Computed values

L12 PdCu3 (Pm-3m), In substituting for Cu, 1 in 24 by DFT-r2SCAN -> mean density of states in a window of roughly ±0.4 eV centred on E_F 0.287 states/eV per atom
Mo2NiAl9 (No. 1) by DFT (LDA) -> mean density of states in a window of roughly ±0.4 eV centred on E_F 0.465 states/eV per atom
Ta2W2S3Se5 (No. 156), neutral Se-on-W antisite (SeW) (site 1 of 2), 48-atom cell by DFT-HSE06 -> mean density of states in a window of roughly ±0.4 eV centred on E_F 0.320 states/eV per atom
LaVO3 (No. 167), substitutional Zr on the La site (Zr_La), 1 in 6 by DFT-HSE06 (remark: not the ground state; doubtful: the cell isn't fully relaxed) -> mean density of states in a window of roughly ±0.4 eV centred on E_F 0.002 states/eV per atom, net magnetic moment of the simulation cell (spin only) 13 Bohr magnetons, largest local magnetic moment (spin contribution) 2.240 Bohr magnetons
Ta2Pd4Ag3 (C2/m) by vdW-DF -> mean density of states in a window of roughly ±0.4 eV centred on E_F 0.414 states/eV per atom
YScPd (P31m) by DFT-r2SCAN -> mean density of states in a window of roughly ±0.4 eV centred on E_F 1.009 states/eV per atom
G-phase MnAl12, substitutional Pb on the Mn site (PbMn), 1 in 4 by DFT-HSE06 -> mean density of states in a window of roughly ±0.4 eV centred on E_F 0.305 states/eV per atom
Mg15CuPb8 (No. 216) by DFT-PBEsol -> mean density of states in a window of roughly ±0.4 eV centred on E_F 0.172 states/eV per atom
ZrPtSe2Te2 (No. 164), substitutional vanadium on the Pt site, 1 in 4 by DFT-r2SCAN -> mean density of states in a window of roughly ±0.4 eV centred on E_F 0.288 states/eV per atom, spin polarization near E_F 13.36 %, net magnetic moment of the simulation cell (spin only) 1.135 Bohr magnetons, largest local magnetic moment (spin contribution) 1.629 Bohr magnetons
Ni3Sb (No. 223) by MS-B86bl -> mean density of states in a window of roughly ±0.4 eV centred on E_F 1.134 states/eV per atom
MoIrSi (No. 62) by DFT-r2SCAN -> mean density of states in a window of roughly ±0.4 eV centred on E_F 0.669 states/eV per atom
MgPd5Bi (No. 123) by TM -> mean density of states in a window of roughly ±0.4 eV centred on E_F 0.496 states/eV per atom
ZrNbMn2 (Fm-3m) by BEEF-vdW -> mean density of states in a window of roughly ±0.4 eV centred on E_F 0.884 states/eV per atom, spin polarization near E_F -24.12 %, largest local magnetic moment (spin contribution) 0.374 Bohr magnetons
Ti5Mo5Ge3Si3 (No. 8), neutral Ti-on-Mo antisite (TiMo) (4-fold site), 32-atom cell by HSE12s -> mean density of states in a window of roughly ±0.4 eV centred on E_F 0.360 states/eV per atom
Ti3Si (No. 223), neutral O interstitial (O_i), 32-atom cell by r2SCAN-L -> mean density of states in a window of roughly ±0.4 eV centred on E_F 1.277 states/eV per atom
P-Ti3AlC, substitutional Sc on the Ti site (ScTi), 1 in 24 by DFT-r2SCAN -> mean density of states in a window of roughly ±0.4 eV centred on E_F 0.622 states/eV per atom